[PBEsol ΔSCF on r²SCAN+rVV10 geometries] CH3-functionalized a-SiO2 with 4.1 Si-CH3 sites per nm², O atom (in C5H8O2; bonded to H and C) of reacted acetylacetone (enol) (turned into C6H11O2 (with CH3 from the slab, on Si)), adsorbed at a surface density of 0.69 × 10¹⁴ per cm² (remark: its lab check passed, but had no case like this; one small patch, and a learned potential made the glass; other products may be lower): core-level O 1s binding energy (from the vacuum level of the adsorbate-free surface, calibrated to one measured line) = 537.56 eV, core-level O 1s binding-energy shift (relative to the substrate's own line) = 0.25 eV
[PBEsol ΔSCF on r²SCAN+rVV10 geometries] clean m-HfO2(-111), surface O atom (bonded to 2 Hf, and to Si of the adsorbate; 0.1 Å above the adsorbate-free surface's top heavy atom) beside reacted SiMe2(NMe2)2 (split into C4H12NSi (on Hf and O) and C2H6N (on Hf)), adsorbed at a surface density of 0.76 × 10¹⁴ per cm² (remark: its lab check passed, but had no case like this; other products may be lower): core-level O 1s binding energy (from the vacuum level of the adsorbate-free surface, calibrated to one measured line) = 536.48 eV, core-level O 1s binding-energy shift (relative to the substrate's own line) = 0.82 eV
[r²SCAN ΔSCF on r²SCAN+rVV10 geometries] amorphous Al2O3 with 7.2 OH groups/nm², surface O atom (bonded to H and 2 Al; donating an H bond to O; 2.5 Å below the adsorbate-free surface's top heavy atom) beside intact adsorbed WOCl4, adsorbed at a surface density of 0.90 × 10¹⁴ per cm² (remark: its lab check passed, but had no case like this; one small patch, and a learned potential made the glass; the surface is metastable, as it has a lower form; a bond of the surface opens): core-level O 1s binding energy (from the vacuum level of the adsorbate-free surface, calibrated to one measured line) = 537.77 eV, core-level O 1s binding-energy shift (relative to the substrate's own line) = 1.74 eV, initial-state part of the O 1s shift (relative to the substrate's own line) = 1.29 eV, final-state (screening) part of the O 1s shift (relative to the substrate's own line) = 0.45 eV